crystal	theory	length of the breaking Si-Br bond in the transition state [angstrom]	abs(ν_imag) at the TS, rigid slab [cm-1]	Bader charge on the adsorbate in the transition state (net) [e]	ZPVE correction to the forward barrier height [eV]
elementary step SiH2Br* → SiH2* + Br* on the Si-terminated (210) surface of HfSi (cell with b < c < a)	rev-vdW-DF2	2.90	103	-0.82	-0.01